{"formula": "NiAuIn4", "sg": "P4/mmm", "case": "neutral H interstitial, 24-atom cell, from the pure elements", "xc": "r2SCAN meta-GGA", "E_f [eV]": 0.36}
{"formula": "cubic Ni3Ga7", "sg": "No. 229", "case": "V_Ga^{×} center (7-fold site), 40-atom cell, Ga-rich", "xc": "DFT (PBEsol)", "E_f [eV]": 2.04}
{"formula": "cubic ScNi4Ga", "sg": "No. 216", "case": "V_Ga^{×} center, 24-atom cell, from the pure elements", "xc": "SCAN", "remark": "doubtful: it includes the strain energy of another functional's geometry", "E_f [eV]": 2.18}
{"formula": "tetragonal Bi3O4Br", "sg": "No. 123", "case": "V_Br^{×} center, 32-atom cell, from the pure elements", "xc": "DFT-LDA", "remark": "doubtful: it includes the strain energy of another functional's geometry", "E_f [eV]": 3.54}
{"formula": "MoReS3Se", "sg": "Cm, No. 8", "case": "neutral S on the Re site (next to 6 S), 24-atom simulation cell, with respect to the elemental phases", "xc": "r2SCAN+D3(BJ)", "E_f [eV]": 3.40}
{"formula": "triclinic ZrReSe4", "sg": "No. 2", "case": "Se_i^{×} center, 36-atom cell, from the pure elements", "xc": "r2SCAN+D3(BJ)", "E_f [eV]": 1.60}
{"formula": "hexagonal Mg2Sc3Ni3", "sg": "No. 193", "case": "V_Mg^{×} center, 32-atom cell, from the pure elements", "xc": "vdW-DF3-opt1", "remark": "doubtful: it includes the strain energy of another functional's geometry", "E_f [eV]": 1.56}
{"formula": "monoclinic Fe4CoPdNi2", "sg": "No. 6", "case": "V_Ni^{×} center (site 4 of 4), 48-atom cell, from the pure elements", "xc": "DFT (PBEsol)", "E_f [eV]": 1.65}
{"formula": "trigonal Hf2Ti3Nb3C4", "sg": "No. 156", "case": "V_Hf^{×} center (next to 6 Hf, 3 Nb and 3 Ti), 48-atom cell, from the pure elements", "xc": "MS1", "remark": "doubtful: it includes the strain energy of another functional's geometry", "E_f [eV]": 2.55}
{"formula": "Mg2Ag3In", "sg": "Cmmm", "case": "neutral C interstitial, 36-atom cell, from the pure elements", "xc": "HSE06 hybrid DFT", "remark": "doubtful: it includes the strain energy of another functional's geometry", "E_f [eV]": 3.93}
{"formula": "tetragonal Pd8Ge", "sg": "No. 139", "case": "V_Pd^{×} center (next to 1 Ge and 11 Pd), 27-atom cell, Pd-rich", "xc": "DFT (PBEsol)", "E_f [eV]": 1.48}
{"formula": "MgY4Ga3", "sg": "P4/mmm", "case": "neutral Mg vacancy, 32-atom cell, from the pure elements", "xc": "r2SCAN meta-GGA", "E_f [eV]": 0.29}